Calculated properties

PBr5 in Pbcm, neutral P vacancy, 48-atom cell; HSE06; calculated widest gap near the Fermi level: 1.378 eV; calculated gap between filled and empty levels: 0.802 eV; net spin moment of the cell: 1 μB; largest spin moment on one atom: 0.301 μB